vdW-DF-cx predicts that orthorhombic Ba3Sr(001) surface in Cmcm (13.7 Å thick) (remark: doubtful: it includes the strain energy of another functional's geometry) has a surface energy of 0.59 J/m². PBEsol gives a thin (100)-oriented layer of NiHfAs2 (thickness ≈ 10 Å, indices referred to the ordered cell) a work function of 4.47 eV. TASK predicts that orthorhombic Ba2PN3(110) surface in Cmcm (5.5 Å thick) has an ionization energy of 2.03 eV. HSE06 predicts that orthorhombic Ba2Au4In3Sb in C222 has a density of states within about 0.4 eV of the Fermi level of 0.455 states/eV per atom. HSE06 gives the neutral point defect V_Cd (site 2 of 6) in monoclinic Cd6SSeTe4 in Cm (supercell of 24 atoms) a calculated widest gap near the Fermi level of 1.279 eV and a calculated gap between filled and empty levels of 0.000 eV. HSE06 gives tetragonal V5CoPt4 in P4/mmm (remark: doubtful: it includes the strain energy of another functional's geometry) a formation energy of -0.48 eV per atom. r2SCAN+D3(BJ)-ATM predicts that the (10-11) surface of Cu7In6 in R-3m (4.4 Å film) has a surface energy of 1.00 J/m². HSE06 gives the neutral point defect Co_Si (next to 4 Co, 2 Ge, 4 Ru and 4 Si) in orthorhombic Ru3Co3Ge2Si4 in Amm2 (supercell of 36 atoms) a density of states within about 0.4 eV of the Fermi level of 0.231 states/eV per atom, a spin polarisation near the Fermi level of 37.17 %, a net spin moment of the cell of 11.93 μB and a largest spin moment on one atom of 2.150 μB. PBEsol predicts that monoclinic LiBa2AlS4(100) surface in P2_1/m (13.7 Å thick) has a calculated band gap of 1.90 eV. r2SCAN predicts that the neutral point defect V_N (site 1 of 3) in orthorhombic SrCa2WN4 in Pmn2_1 (pure-element reservoirs, 32-atom supercell) has a formation energy of 3.70 eV. r2SCAN+rVV10 predicts that orthorhombic In2AlP3(110) surface in Cmc2_1 (8.0 Å thick) has a surface energy of 0.82 J/m². HSE06 predicts that Cl substituting for Se in LiInSe2 in I41/amd (1 in 16) has a calculated widest gap near the Fermi level of 0.774 eV and a calculated gap between filled and empty levels of 0.000 eV. In the lab, undoped LiInSe2 (Pna21) shows a band gap of 2.83 eV (298 K). PBEsol gives orthorhombic CrMo2Co5 in Cmmm a density of states within about 0.4 eV of the Fermi level of 1.044 states/eV per atom, a spin polarisation near the Fermi level of -1.30 %, a shear modulus (Hill average) of 143.5 GPa, a Young's modulus (Hill average) of 368.5 GPa, a largest spin moment on one atom of 0.356 μB and a Poisson's ratio (Hill average) of 0.284. WC gives V2Pd2AgAu in C2 (remark: doubtful: it includes the strain energy of another functional's geometry) an energy of mixing from VPdAu and VPdAg in the C2/c structure of -5.093 meV/atom. r2SCAN+D3(BJ) predicts that rhombohedral YLuO3(11-20) surface in R3c (8.5 Å thick) has an ionization energy of 5.79 eV. HSE06 predicts that a neutral vanadium-on-tungsten antisite in tetragonal VW4O12 in I4/mmm (supercell of 34 atoms) has a density of states within about 0.4 eV of the Fermi level of 0.127 states/eV per atom, a spin polarisation near the Fermi level of 23.29 %, a net spin moment of the cell of 7.237 μB and a largest spin moment on one atom of 1.860 μB.